DFT results

1. CoMn [#74]: r2SCAN imaginary part of the dielectric constant due to interband transitions at 0.5 eV 28, imaginary part of the dielectric constant due to interband transitions at 0.75 eV 30, imaginary part of the dielectric constant due to interband transitions at 1 eV 23, imaginary part of the dielectric constant due to interband transitions at 1.25 eV 19, imaginary part of the dielectric constant due to interband transitions at 1.5 eV 16, imaginary part of the dielectric constant due to interband transitions at 2 eV 15